Relaxed structures from a DFT study of the reaction SiH3CH3* → SiH2CH3* + H* on Ru/Si-terminated CsCl-type RuSi(110) precovered with 8.2 CH3 per nm²

They can include metastable forms and reference structures, such as a clean host or a free molecule. Learned potentials proposed many of the starting structures, and made any amorphous part.

A slab (C8H24Ru32Si32), relaxed in rev-vdW-DF2 with the first 32 atoms held:
96
Lattice="10.1525 0 0 -3.3842 9.5719 0 0 0 22.5" pbc="T T F"
Ru 0.846 1.196 6
Si 3.384 1.196 6
Ru 5.922 1.196 6
Si 8.46 1.196 6
Si 0 3.59 6
Ru 2.538 3.59 6
Si 5.076 3.59 6
Ru 7.614 3.59 6
Ru -0.846 5.982 6
Si 1.692 5.982 6
Ru 4.23 5.982 6
Si 6.768 5.982 6
Si -1.692 8.375 6
Ru 0.846 8.375 6
Si 3.384 8.375 6
Ru 5.922 8.375 6
Si 0 0 8.072
Ru 2.538 0 8.072
Si 5.076 0 8.072
Ru 7.614 0 8.072
Ru -0.846 2.393 8.072
Si 1.692 2.393 8.072
Ru 4.23 2.393 8.072
Si 6.768 2.393 8.072
Si -1.692 4.786 8.072
Ru 0.846 4.786 8.072
Si 3.384 4.786 8.072
Ru 5.922 4.786 8.072
Ru -2.538 7.179 8.072
Si 0 7.179 8.072
Ru 2.538 7.179 8.072
Si 5.076 7.179 8.072
Ru 0.863 1.175 10.02
Ru 2.546 3.601 10.049
Ru 4.207 6.027 10.048
Ru 5.909 8.366 10.033
Ru 5.849 1.199 10.053
Ru 7.614 3.546 10.104
Ru -0.813 5.931 10.078
Si 6.737 5.966 10.148
Ru 0.826 8.348 10.078
Si 8.507 1.195 10.168
Si 5.028 3.6 10.229
Si -1.733 8.396 10.185
Si 3.384 8.385 10.16
Si 3.331 1.241 10.29
Si 0.073 3.55 10.261
Si 1.728 5.928 10.286
Ru 7.601 0.049 12.042
Si 5.068 0.009 12.133
Ru -0.74 2.29 12.137
Ru 5.899 4.786 12.107
Si 8.434 4.81 12.14
Si 0.024 7.185 12.136
Si 5.071 7.159 12.145
Ru 7.568 7.153 12.059
Ru 2.577 7.274 12.206
Ru -0.884 9.456 12.223
Ru 4.253 2.372 12.284
Ru 0.802 4.822 12.287
Si 6.817 2.442 12.476
Si -3.372 9.545 12.775
Si 3.358 4.745 13.019
Si 1.697 2.437 13.08
H 8.85 2.436 14.143
C 7.722 2.475 14.206
C -0.805 8.839 14.345
C 4.681 1.971 14.409
C 0.264 5.194 14.403
C 2.605 7.801 14.35
H 5.245 1.049 14.592
H -0.267 6.136 14.58
H -1.293 7.879 14.569
H 2.423 8.851 14.614
H 5.1 9.18 14.639
C 6.204 9.217 14.592
H 7.5 3.416 14.732
H 0.232 8.788 14.692
H 7.445 1.618 14.833
H 5.256 2.796 14.838
H -0.372 4.386 14.78
H 1.826 7.197 14.828
H 3.584 7.538 14.76
H 2.045 0.027 14.914
H 3.732 1.875 14.938
C 3.809 4.993 14.873
H 4.787 5.505 14.92
H 6.569 8.238 14.94
C 1.48 2.452 14.998
H 1.189 5.213 14.987
H 0.412 2.503 15.246
H 9.927 0.421 15.292
H 1.942 3.348 15.426
H 3.916 4.04 15.398
H 3.089 5.61 15.423
H 1.898 1.592 15.533
